acetic acid adsorbed on amorphous SiO2 with 4.1 Si-CH3 per nm², molecularly adsorbed at 0.69 per nm²
functional: r2SCAN+rVV10
remark: one small patch, and a learned potential made the glass; at best metastable, as a reacted form is lower in r2SCAN+rVV10
closest H···O hydrogen-bonding contact from adsorbate O-H to the acceptor O: 2.01 Å
largest change in carbon-oxygen bond length on adsorption: -0.010 Å
largest change in oxygen-hydrogen bond length on adsorption: 0.008 Å
largest C-C bond length change upon adsorption: -0.002 Å